Computed values

Formula; Case; Theory; Remark; Result
α-quartz SiO2; (Hf_Si–H_i) defect complex, charge -1, C1 symmetry, local vibrational mode: the 2nd highest of 4; RPBE at r2SCAN's lattice; -; ω_harm (72-site cell, 1 k-point) 1463 cm⁻¹
clean, 2×1-reconstructed (001) face of silicon; gain peak (mostly the symmetric Ge-H stretch of GeH3 bonded to Ge) in the infrared difference spectrum (after less before, reacting groups only, field normal to the surface, 20 cm-1 line width) of the step GeH4(g) → GeH3* + H* (at neighbouring atoms of two dimers in one row (bare Si and bare Ge)), slab model with a cell area of 2.4 nm²; r2SCAN+rVV10; the product may have lower forms; ω_harm 2137 cm⁻¹
hydroxylated α-Al2O3(0001) slab bearing 15.3 bridging OH per square nanometer of surface; "band of the bend of OH bonded to two Al (the higher in wavenumber of 2 such; 21 modes per cell), slab model with a cell area of 1.4 nm²"; rev-vdW-DF2; such values missed their lab check in r2SCAN+rVV10; intensity-weighted average harmonic wavenumber 911 cm⁻¹
4H-SiC; (N_i–O_i) defect complex, 4H polytype, charge +1, Cs symmetry, local vibrational mode: the 2nd highest of 5 found about its light atoms; HSE06 at r2SCAN's lattice; -; harmonic vibrational wavenumber 1154 cm⁻¹
hydroxylated monoclinic HfO2(-111), with 2.3 terminal OH and 2.3 bridging OH per nm²; band of the O-H stretch of hydrogen-bonded OH bonded to two Hf (one mode per cell) at the reacting site before the step O-H* + SiMe2(NMe2)2 → O-SiMe2(NMe2)* + HNMe2, 1.3 nm² cell; DFT (PBEsol); such values missed their lab check in r2SCAN+rVV10; ω_harm 2687 cm⁻¹
hexagonal GaN; H_i, charge -1, C3v symmetry, local vibrational mode: the highest of 2, 2-fold degenerate; RPBE at r2SCAN's lattice; -; harmonic vibrational wavenumber 1425 cm⁻¹
β-Si3N4(0001) functionalized with NH2 at 6.0/nm² and NH at 6.0/nm²; band of the antisymmetric deformation of CH3 bonded to N (4 modes per cell) at the reacting site after the step N-H* + SiMe3(NMe2) → N-SiMe2(NMe2)* + CH4, slab model with a cell area of 1.5 nm²; rev-vdW-DF2; "such values missed their lab check in r2SCAN+rVV10; the product may have lower forms"; intensity-weighted average harmonic wavenumber 1443 cm⁻¹
Si0.5Ge0.5(100)-(2×1), with one H on each dimer atom; "band of the bend of SiH bonded to Ge and two Si (mixed with the bend of SiH bonded to two Ge and Si; 2 modes per cell), 1.2 nm² cell"; rev-vdW-DF2; one random arrangement of the alloy; intensity-weighted average harmonic wavenumber 594 cm⁻¹